Simulation summary

Task: estimate the rSCAN result for hexagonal NaKRbP in P6_3mc.
Answer: electron effective mass m* 0.16 m₀